(Mg, Sn)-codoped GaN in the rocksalt structure (8.33% and 8.33% of cation sites, respectively), stress-free, one quasi-random Ga40Mg4Sn4N48 cell by DFT (PBEsol) (remark: not checked against measurements) => unit-cell dimension a 4.266 Å
rock salt Al0.67Sc0.33N with Si on 8.33% of the cation sites and C on 8.33% of the anion sites, stress-free, one quasi-random Al28Sc16Si4C4N44 cell by r2SCAN meta-GGA (remark: not checked against measurements) => unit-cell dimension a 4.240 Å
cubic yttrium sesquioxide in Ia-3, cubic, bixbyite-type structure by DFT (PBEsol) => length of lattice vector a 10.544 Å; vs lab value: a = 10.6 Å (bixbyite, phase in directionally solidified NiO-Y2O3 eutectic, X-ray diffraction)